| Formula | Space group | Theory | Electronic DOS in a window of about ±0.2 eV centered on the Fermi energy [states/eV per atom] | Mean Fermi velocity ⟨v_F⟩ [10⁵ m/s] | ħω_p (directional average) [eV] | ρ × λ (directional average) [10⁻¹⁶ Ω m²] |
|---|---|---|---|---|---|---|
| RuCu3 | Pmmm | r²SCAN | 0.680 | 4.224 | 5.919 | 7.848 |